Calculated properties

Formula & Space group & System & Method & Remark & Result \\
\hline
La,P-codoped polar orthorhombic Hf0.5Zr0.5O2 (Pca2₁) with 6.25% La and 6.25% P on the cation sites & - & fully relaxed (zero stress), one Hf14Zr14La2P2O64 SQS realization, single ferroelectric domain, Voigt axes 1 ∥ long lattice vector and 3 ∥ P counted from fluorite & LDA & not checked against measurements; the polar phase is strongly distorted; a more distorted form of the stress-free polar phase is lower; functionals disagree widely & effective piezoelectric coefficient d33,f of a clamped film along c -5.91 pm/V \\
H⁻ + ScH2⁺ ion-pair channel of gas-phase ScH3 under electron impact & - & - & PBE0-D3(BJ)//ωB97X-D3(BJ) & not checked against measurements; a ground state's spin is unsure & thermochemical onset at 0 K 9.00 eV \\
bare anatase TiO2(101) & - & surface O atom (bonded to 2 Ti, and to Mo of the adsorbate; 0.1 Å above the adsorbate-free surface's top heavy atom) beside the adsorbed product of the step MoO2Cl* → MoO2* + Cl* (earlier: MoO2Cl2 dissociates at its bond to Cl), coverage 0.86 per nm² & r2SCAN+rVV10 & the product may have lower forms & minimum bond distance r_min(O–Ti) 2.03 angstrom; longest O–Ti bond length 2.14 angstrom; substrate–adsorbate bond distance d(O–Mo) 1.87 angstrom \\
the gas-phase ion-pair formation e⁻ + InMe2(NEt2) → InMe(NEt2)⁺ + CH3⁻ + e⁻ & - & - & B2GP-PLYP-D3(BJ)//ωB97X-D3(BJ) & not checked against measurements & thermochemical onset at 0 K 8.34 eV \\
interstitial H near the pseudomorphic Al0.25Ga0.75N/GaN(0001) interface & - & 2.5 Å into the Al0.25Ga0.75N from interface 1, the Ga face, (0001), of GaN against Al0.25Ga0.75N, bonded to 1 Ga + 1 N at charge +1, bonded to 1 Al + 2 Ga at charge -1 & TASK & one site in one model; its depth differs with its charge; the same calculation in HSE06 missed its lab check & U_eff = E(q+1) + E(q−1) − 2E(q) at q = 0 -1.91 eV \\
gas-phase reaction Li(NMe2) → Li + NMe2 & - & - & a collision-limit estimate on r2SCAN-D4//PBE0-D3(BJ) & not checked against measurements & upper limit of log10 k∞ (k∞ in s⁻¹) at 200 °C -6.8; upper limit of log10 k∞ (k∞ in s⁻¹) at 300 °C -2.8; upper limit of log10 k∞ (k∞ in s⁻¹) at 400 °C 0.1 \\
non-crystalline In–Ga–Zn oxide with [In]:[Ga]:[Zn] = 2:1:2 & - & O atom (bonded to 1 Ga and 2 Zn; 3.18 Å from the defect) at an O vacancy (charge 0; the missing O was bonded to 2 In and 2 Zn; nearest metals Zn at 1.8 Å, In at 1.9 Å, Zn at 2.2 Å, In at 2.5 Å and In at 2.9 Å) & r2SCAN & not checked against measurements; a learned potential made the glass; it may ionize in a larger cell; with the core hole its sign may differ & initial-state contribution to the O 1s binding energy shift from the average over O atoms in the defect-free film 0.35 eV; initial-state oxygen 1s core-electron binding energy minus that of the same atom without the defect -0.01 eV \\
dissociation of SiCl2N(C(CH3)(NCH3))(CH3)* into Me-amd* and SiCl2* on Si-terminated CoSi2(111) & - & Me-amd: N,N'-dimethylacetamidinate & harmonic transition-state theory on r2SCAN+rVV10//rev-vdW-DF2 & the same calculation in rev-vdW-DF2 missed its lab check on barriers & log10 of the forward rate constant in s⁻¹ at 200 °C 5.0; log10 of the forward rate constant in s⁻¹ at 300 °C 6.3; log10 of the forward rate constant in s⁻¹ at 400 °C 7.2; log10 of the reverse reaction rate per site in s⁻¹ at unit coverages and 300 °C 7.5 \\
the gas-phase dissociative ionization e⁻ + SbOBr2 → SbOBr⁺ + Br + 2 e⁻ & - & - & CCSD(T)//ωB97X-D3(BJ) & not checked against measurements & thermochemical onset at 0 K 10.91 eV \\
MoP (molybdenum monophosphide) & P-6m2 & freestanding 0.8-nm-thick (0001)-oriented thin film, 5-atomic-layer slab, Mo termination on both surfaces, ordered Cl overlayer adsorbed on the upper one at a coverage of 5.5 atoms/nm², 300 K, current ∥ [11-20] & RPBE on rescaled r2SCAN geometries & not checked against measurements; the adsorbed atoms are so close that they probably repel and overlap & Sharvin conductance per unit width with EF shifted by -0.2 eV 8.45 G₀/nm; Sharvin conductance per unit width with EF shifted by -0.1 eV 8.05 G₀/nm; Sharvin conductance per unit width with EF shifted by +0.1 eV 5.54 G₀/nm; Sharvin conductance per unit width with EF shifted by +0.2 eV 5.23 G₀/nm \\
amorphous Si3N4 film surface with NH2 and NH site densities of 4.3 and 4.3 nm⁻², respectively & - & reaction N-H* + Ru(EtCp)2 → N-Ru(EtCp)* + EtCpH (Ru(EtCp)2 = bis(ethylcyclopentadienyl)ruthenium) at a full inhibitor layer of trichloro(propyl)silane (bound by Si(nPr)Cl3 + H* → SiC3H7Cl2* + HCl; 2.6 per nm²), less one molecule per cell,, 1.16 nm² surface unit cell, gas-phase pressure of 10 Pa & transition-state theory on r2SCAN+rVV10 & not checked against measurements; its edge-sharing tetrahedra may be unusually reactive; one patch of a glass that a learned potential made; the slab has a lower form; with estimated vibrations & activation energy of the reaction from the adsorbed state, from the local Arrhenius slope at 250 °C 3.57 eV; log10 of the frequency factor for reaction of the adsorbed molecule in s⁻¹ at 250 °C 12.9; log10[k(250 °C)/s⁻¹] for the adsorbed precursor state reacting -21.4; log10 of the backward rate constant (s⁻¹) at 250 °C 6.5; base-10 logarithm of the reactive sticking coefficient, 250 °C -33.5 \\
wurtzite-type Al0.67Sc0.33N containing Hf at 6.25% of cation sites and charge-balancing cation vacancies at 2.08% of cation sites & - & zero stress, single Al28Sc16Hf3N48 SQS, monodomain state & r2SCAN+rVV10 & not checked against measurements & e33 2.69 C/m²; e31 -0.67 C/m²; e15 -0.20 C/m²; thin-film piezoelectric stress constant e31,f (clamped) -2.53 C/m² \\
CHOH(a) → COH(a) + H(a) step on the C49-TiSi2(021) slab terminated by Si (bulk cell with a < c < b) & - & - & RPBE//rev-vdW-DF2 & - & activation energy from the adsorbed reactant 0.86 eV \\
pair of neutral Cr and Zn atoms in vacuum & - & lowest state identified, spin-unrestricted SCF & scalar-relativistic r2SCAN & - & ⟨S²⟩(R = 2 Å) 12.01; ⟨S²⟩(R = 2.2 Å) 12.01; ⟨S²⟩(R = 2.4 Å) 12.01 \\
bare RuAl(110) surface & - & O atom (bonded to C and Si, and to Ru of the surface) of intact adsorbed Si(OEt)4, surface concentration Γ = 1.00 nm⁻² & r2SCAN on r2SCAN+rVV10 geometries & at best metastable, as a reacted form is lower & ground-state Bader charge of O -1.33 e; q_Bader(O) with the core hole (hole charge included) -0.81 e; adsorbate's uptake of Bader electrons in response to core ionisation (overstates the charge transfer) 0.58 \\
the gas-phase reaction TiCl3(OEt) → TiCl3(OH) + C2H4 & - & - & CCSD(T)//PBE0-D3(BJ) & not checked against measurements & single-step enthalpy barrier at 298 K 231.5 kJ/mol \\
low-density amorphous InGaZnO4 (5.53 g/cm³) & - & O atom (bonded to 2 In and 2 Zn; 2.92 Å from the defect) at interstitial H (charge -1; as H on metal; nearest metals Zn at 1.8 Å, In at 1.9 Å, Ga at 2.6 Å, Zn at 2.7 Å and Ga at 3.4 Å) & LAK on r2SCAN geometries & such values missed their lab check; a learned potential made the glass; usually not the lowest form at this charge & ¹⁷O C_Q -2.80 MHz \\
ABC-type thermal ALD of Ni2Si (A = NiCl2, B = SiCl4, C = H2) on the Ni-terminated δ-Ni2Si(100) surface in the b < a < c cell setting & - & doses: 10 Pa for 2 s then 100 Pa for 10 s then 100 Pa for 10 s, with 5 s purges & a mean-field microkinetic model on RPBE//rev-vdW-DF2 (worse than guessing on published processes) & this model missed its lab check; growth from the precursor alone may be false; self-limited growth, off the film's composition; not yet steady & net Ni atom uptake per ALD cycle at 100 °C 0.50 atoms/nm²; net Si atom uptake per ALD cycle at 100 °C 0.00 atoms/nm² \\
BuSH adsorbed on α-cristobalite SiO2(101) with 2.4 OSiMe3 and 2.4 OH per nm² & - & molecularly adsorbed at 0.61 per nm² & HSE06-D3//r2SCAN+rVV10 & not checked against measurements; distant slab atoms move, so it may depend on the cell's size; one of several forms of this termination & electronic adsorption energy ΔE_ads, exothermic negative -0.63 eV \\
wurtzite AlN & P63mc & Ir on Al's site & r2SCAN with HSE06 band edges & a charge may not be stable & lowest stable net charge -4 e \\
lone Mo adatom on two epitaxial Rh monolayers strained to the in-plane lattice of the underlying Ru(0001) & - & - & PBEsol & the same calculation in r2SCAN+rVV10 missed its lab check on metal adatoms; the added element's arrangement is assumed & adatom adsorption energy E_ads (gas-phase atom as zero, negative if bound) -6.161 eV \\
Rh self-diffusion along the coincidence interface of Rh(111) with bcc Ta(110) & - & 6:5 coincidence cell, rotation angle 19.5°, Ta strained by -0.4% and -2.4% & PBEsol & the same calculation in r2SCAN missed its lab check; an idealized interface; metastable, as the host can rebuild around the defect & Ea along [-101], with any defect formation energy included 3.49 eV; Ea along [1-21], with any defect formation energy included 3.49 eV \\
non-crystalline In–Ga–Zn oxide with [In]:[Ga]:[Zn] = 1:3:2 & - & O atom (bonded to 2 In and 1 Ga; 2.60 Å from the defect) at interstitial H (charge -1; as H on metal; nearest metals Zn at 1.7 Å, In at 1.8 Å, Ga at 2.8 Å, In at 3.2 Å and Zn at 3.2 Å) & r2SCAN & not checked against measurements; a learned potential made the glass; the structure isn't a minimum in HSE06; usually not the lowest form at this charge; without the cell's charged background, about 0.2 eV higher per unit of positive charge; with the core hole its sign may differ & initial-state contribution to the O 1s binding energy shift from the average over O atoms in the defect-free film -0.07 eV; initial-state oxygen 1s core-electron binding energy minus that of the same atom without the defect -0.26 eV \\
amorphous In-Ga-Zn oxide (In:Ga:Zn = 1:1:2) & - & Ga atom (bonded to 4 O at 1.82 to 1.88 Å), defect-free, quenched sample 5 & r2SCAN & such values missed their lab check; a learned potential made the glass & quadrupole interaction constant C_Q of the ⁷¹Ga nucleus -11.1 MHz; η (EFG) 0.54 \\
the reaction Ti(CH3)F3* → TiF3* + CH3* on Al-terminated Al3Ti(110) & - & - & harmonic transition-state theory on r2SCAN+rVV10//rev-vdW-DF2 & the same calculation in rev-vdW-DF2 missed its lab check on barriers & log10 of the forward rate constant in s⁻¹ at 200 °C 4.1; log10 of the forward rate constant in s⁻¹ at 300 °C 5.8; log10 of the forward rate constant in s⁻¹ at 400 °C 7.0 \\
wurtzite Al0.75Sc0.25N alloyed with Zn and Si at 8.33% and 8.33% of the cation sites, respectively & - & unstressed, disorder represented by a single Al28Sc12Si4Zn4N48 quasirandom cell & HSE06 & - & static k value perpendicular to the c-axis at fixed strain 9.33; clamped static relative permittivity along the c axis 12.58 \\
gas-phase silylation Ta((CH3)3CN)(N(CH3)2)3 + Si2H6 → Ta((CH3)3CN)(N(CH3)2)2(SiH3) + SiH3N(CH3)2 & - & - & PW6B95-D3(BJ)//ωB97X-D3(BJ) & not checked against measurements & activation enthalpy at 298 K relative to the separated reactants on the singlet surface 37.5 kJ/mol \\
a Si dangling bond (backed by two C and one N) near the interface of nitrided SiO2 on 4H-SiC(11-20) & - & 0.6 Å into the 4H-SiC from interface 1, total charge 0, reaction: Si• + HCl → Si-Cl + H & LC-ωPBE & one path at one site in one model; not checked against measurements & ETS relative to neutral DB + HCl(g) 0.99 eV; reaction energy from isolated reactants to isolated products 0.06 eV \\
non-crystalline In–Ga–Zn oxide with [In]:[Ga]:[Zn] = 2:1:1 & - & O atom (neighbours Ga at 1.88 Å (which has 4 O), In at 2.12 Å (5 O), In at 2.27 Å (6 O), In at 2.51 Å (5 O); 2.84 Å from the defect) at an O vacancy holding one H (charge +1; as H on metal; the missing O was bonded to 3 In and 1 Ga; nearest metals In at 2.0 Å, Ga at 2.0 Å, In at 2.7 Å, In at 3.3 Å and Ga at 3.6 Å) & r2SCAN & not checked against measurements; a learned potential made the glass; without the cell's charged background, about 0.2 eV higher per unit of positive charge; with the core hole its sign may differ & initial-state contribution to the O 1s binding energy shift from the average over O atoms in the defect-free film 0.65 eV; initial-state oxygen 1s core-electron binding energy minus that of the same atom without the defect 0.65 eV \\
the reaction NH2* → NH* + H* on Si-terminated tetragonal WSi2(112) & - & - & harmonic transition-state theory on optB88-vdW//rev-vdW-DF2 & the same calculation in rev-vdW-DF2 missed its lab check on barriers; the surface itself rearranges & log10 of the forward rate constant in s⁻¹ at 200 °C -4.9; log10 of the forward rate constant in s⁻¹ at 300 °C -2.0; log10 of the forward rate constant in s⁻¹ at 400 °C 0.1; log10 of the reverse reaction rate per site in s⁻¹ at unit coverages and 300 °C -2.5 \\
Si/Ti-terminated Ti5Si3(0001) with adsorbed C2H4 & - & - & RPBE//rev-vdW-DF2 & the same calculation in rev-vdW-DF2 missed its lab check on binding energies; its magnetic state may differ from rev-vdW-DF2's; the program warned about an electronic state & free energy of adsorption with harmonic vibrational contributions at 200 °C and 10 Pa 0.15 eV; free energy of adsorption with harmonic vibrational contributions at 300 °C and 10 Pa 0.41 eV; free energy of adsorption with harmonic vibrational contributions at 400 °C and 10 Pa 0.66 eV \\
Mo_6 on graphene & - & minimum-energy surface-parallel geometry & r2SCAN+rVV10 & - & d_min(Mo-Mo) in the cluster 2.14 angstrom; minimum distance to surface C atoms 2.18 angstrom; Σq_Bader over the cluster atoms 2.12 e; sum of the Hirshfeld spin moments of the cluster atoms 0.4 μB; adhesion energy relative to the free cluster frozen in its supported geometry (positive = bound) 2.71 eV \\